First-principles data

| compound | symmetry | functional | highest zone-centre vibration of the computed cell [cm⁻¹] |
|---|---|---|---|
| SbGaO3 | Pcca | HSE06 | 814.5 |
| In2GaPAs2 | Cm | PBEsol | 319.9 |